Calculations on an In atom (bonded to 6 O; 3.95 Å from the defect) at an O vacancy holding one H (charge +1; as H on metal; the missing O was bonded to 3 In and 1 Zn; nearest metals Zn at 2.0 Å, In at 2.1 Å, In at 2.2 Å, In at 2.8 Å and In at 3.5 Å) in amorphous In-Zn mixed oxide with a molar In-to-Zn ratio of 2:1 with r²SCAN (remark: not checked against measurements; a learned potential made the glass; without the cell's charged background, about 0.2 eV higher per unit of positive charge; with the core hole its sign may differ) yield an initial-state In 1s binding-energy shift (relative to its element's mean in the defect-free film) of 0.02 eV and an initial-state In 1s binding-energy shift (relative to the same atom without the defect) of 0.07 eV.